Computed values

crystal  symmetry  method  formation energy per atom [eV/atom]
GdSbO4  C2/c  DFT-r2SCAN  -2.53
Ni5InAl2  Cmmm  DFT-r2SCAN  -0.35